HSEsol gives a 2D form of Hf2ZrTiS8 an electron affinity (EA) of 5.38 eV. rev-vdW-DF2 gives a 2D form of tungsten ditelluride (WTe2) an electron affinity (EA) of 3.11 eV. DFT-LDA predicts that a 2D form of GeSnS2Se2 (uniaxially strained by -1.2% along a shortest lattice vector) has an electron affinity (EA) of 5.82 eV. DFT (PBE) predicts that a 2D form of HfZrS4 has an electron affinity (EA) of 5.40 eV.